Computed values

DFT (r2SCAN) gives monoclinic Y₃Pd₂Au (space group P2₁/m) a real part of the dielectric constant at a wavelength of 633 nm of -4.5 and an optical dielectric constant (imaginary part, 633 nm) of 13.
DFT (r2SCAN) gives monoclinic Zr₆CN₅ (space group C2/m) a real part of the dielectric constant at a wavelength of 633 nm of -11 and an optical dielectric constant (imaginary part, 633 nm) of 1.8.
DFT (r2SCAN) predicts that orthorhombic Ag₅Au₆Ga (space group Cmmm) has a real part of the dielectric constant at a wavelength of 633 nm of -16 and an optical dielectric constant (imaginary part, 633 nm) of 4.9.
DFT (r2SCAN) predicts that Ca2Ag3 (space group R-3m) has a real part of the dielectric constant at a wavelength of 633 nm of -13 and an optical dielectric constant (imaginary part, 633 nm) of 8.8.
DFT (r2SCAN) predicts that tetragonal Pd₅CuZn₄ (space group P4/mmm) has a real part of the dielectric constant at a wavelength of 633 nm of -8.5 and an optical dielectric constant (imaginary part, 633 nm) of 13.
DFT (r2SCAN) gives SrNi2Ga2 (space group P4/nmm) a real part of the dielectric constant at a wavelength of 633 nm of -9.6 and an optical dielectric constant (imaginary part, 633 nm) of 13.
DFT (r2SCAN) gives monoclinic HfAg₉ (space group C2/m) a real part of the dielectric constant at a wavelength of 633 nm of -9.4 and an optical dielectric constant (imaginary part, 633 nm) of 22.
DFT (r2SCAN) gives Ca2ZnIn5 (space group I4/mmm) a real part of the dielectric constant at a wavelength of 633 nm of -28 and an optical dielectric constant (imaginary part, 633 nm) of 16.
DFT (r2SCAN) gives orthorhombic SrRhCd₂ (space group Cmcm) a real part of the dielectric constant at a wavelength of 633 nm of -8.4 and an optical dielectric constant (imaginary part, 633 nm) of 14.
DFT (r2SCAN) predicts that hexagonal Sr₂LaSi₆ (space group P6/mmm) has a real part of the dielectric constant at a wavelength of 633 nm of -11 and an optical dielectric constant (imaginary part, 633 nm) of 6.5.
DFT (r2SCAN) predicts that hexagonal SrIr₃Si₂ (space group P6/mmm) has a real part of the dielectric constant at a wavelength of 633 nm of -5.4 and an optical dielectric constant (imaginary part, 633 nm) of 11.
DFT (r2SCAN) gives tetragonal TaMnFe₂C (space group P4/mmm) a real part of the dielectric constant at a wavelength of 633 nm of 11 and an optical dielectric constant (imaginary part, 633 nm) of 29.
DFT (r2SCAN) predicts that hexagonal La₃RhPdPtSn₃ (space group P6̄) has a real part of the dielectric constant at a wavelength of 633 nm of 3.2 and an optical dielectric constant (imaginary part, 633 nm) of 21.
r2SCAN+rVV10 gives Sn4Sb2P (space group R-3m) a real part of the dielectric constant at a wavelength of 633 nm of -29 and an optical dielectric constant (imaginary part, 633 nm) of 39.
DFT (r2SCAN) predicts that monoclinic Y₃PtAl₃ (space group C2/m) has a real part of the dielectric constant at a wavelength of 633 nm of -1.4 and an optical dielectric constant (imaginary part, 633 nm) of 14.
DFT (r2SCAN) predicts that LaNiZn4 (space group P-6m2) has a real part of the dielectric constant at a wavelength of 633 nm of -1.3 and an optical dielectric constant (imaginary part, 633 nm) of 17.
DFT (r2SCAN) gives Fe2AuAl (space group I4/mmm) a real part of the dielectric constant at a wavelength of 633 nm of -7.8 and an optical dielectric constant (imaginary part, 633 nm) of 18.
DFT (r2SCAN) predicts that Ti6CuC4 (space group Cmcm) has a real part of the dielectric constant at a wavelength of 633 nm of 5.7 and an optical dielectric constant (imaginary part, 633 nm) of 15.
DFT (r2SCAN) gives Pt8Au (space group Immm) a real part of the dielectric constant at a wavelength of 633 nm of -22 and an optical dielectric constant (imaginary part, 633 nm) of 20.
DFT (r2SCAN) predicts that tetragonal Mg₂TiPd₃ (space group P4/mmm) has a real part of the dielectric constant at a wavelength of 633 nm of -5.4 and an optical dielectric constant (imaginary part, 633 nm) of 17.
DFT (r2SCAN) gives tetragonal BaPdCuGa₂ (space group P4/nmm) a real part of the dielectric constant at a wavelength of 633 nm of -12 and an optical dielectric constant (imaginary part, 633 nm) of 12.
DFT (r2SCAN) gives Mg4Ni3In8 (space group P-4m2) a real part of the dielectric constant at a wavelength of 633 nm of -19 and an optical dielectric constant (imaginary part, 633 nm) of 16.
DFT (r2SCAN) gives skutterudite LaRu₄As₁₂ a real part of the dielectric constant at a wavelength of 633 nm of 23 and an optical dielectric constant (imaginary part, 633 nm) of 14.
DFT (r2SCAN) gives Ca6Zn5Al (space group Cmmm) a real part of the dielectric constant at a wavelength of 633 nm of -1.1 and an optical dielectric constant (imaginary part, 633 nm) of 10.